At the r2SCAN+rVV10 level, a free-standing (011) slab of polar orthorhombic (Pca21) ZrO$_{2}$ with 8 cation layers (bulk P along [001], NH-substituted surfaces (3 O replaced per 38 Å² on each)) (remark: not checked against measurements; it may have no barrier to the lower form; only metastable) shows an interlayer separation Δz between cation planes 7 and 8 (plane 1 at the positive polar surface) of 1.583 Å.
At the r2SCAN+rVV10 level, a free-standing (101) film of 8 cation layers cut from polar orthorhombic (Pca21) HfO2 (polar axis c, with 1 H2O taken up on each face per 36 Å² cell) (remark: not checked against measurements; it may have no barrier to the lower form; only metastable) shows an interlayer separation Δz between cation planes 7 and 8 (plane 1 at the positive polar surface) of 1.687 Å.
At the r2SCAN+rVV10 level, a freestanding Hf$_{0.5}$Zr$_{0.5}$O$_{2}$ membrane with ($\bar{1}$11) faces and 8 cation layers, derived from the monoclinic P21/c polymorph (4 H$_{2}$O adsorbed on each side of the slab per 44 Å² cell, alternating Hf and Zr cation planes) (remark: not checked against measurements; some molecules are loosely bound and turn easily; sensitive to the arrangement of H) shows a vertical distance from cation layer 7 to cation layer 8, counted from the face where the vacuum level is higher of 3.140 Å.